DFT results

Formula & System & Theory & Remark & Shortest F–H distance between the molecule and an inhibitor (F in the molecule, H in the inhibitor) [Å] & Δz of the precursor's Mo from the undisturbed layer's top heavy atom, positive above it [Å] & net Bader charge on the adsorbed molecule [e] \\
\hline
bare TiN(100) & MoF6 adsorbed on a full inhibitor layer of butylphosphonic acid (bound by BuPO3H2 → PC4H10O3* + ½ H2; 5.6 per nm²), less one molecule per cell,, 1.78 nm² cell & r2SCAN+rVV10 & it binds more strongly between the inhibitors; the adsorbed precursor is ionized, so this holds only at about one per cell & 2.23 & -0.3 & -0.85 \\